GaBNAs (space group P-6m2) | PET-OMAD-S+D3(BJ) (machine-learned potential) (remark: doubtful: it relaxed to a cell whose proportions differ from the given one's by over 8%; without LO-TO splitting) | highest Γ-point phonon frequency 916 cm-1